Computed values

HSE06 run on NbLaPb2O6 (space group C2/m) finished: absorption edge at α = 10 μm⁻¹ = 4.431 eV, R at 589 nm = 15.80 %, index of refraction at 589 nm = 2.319, extinction coefficient k at 589 nm = 0.000, index of refraction at 193 nm = 2.449, extinction coefficient k at 193 nm = 1.440
TASK run on Al6In2Sb5As3 (space group P3m1), -1% biaxial strain parallel to (0001) finished: absorption edge at α = 10 μm⁻¹ = 3.081 eV, R at 589 nm = 27.34 %, index of refraction at 589 nm = 3.190, extinction coefficient k at 589 nm = 0.073, index of refraction at 193 nm = 1.420, extinction coefficient k at 193 nm = 2.660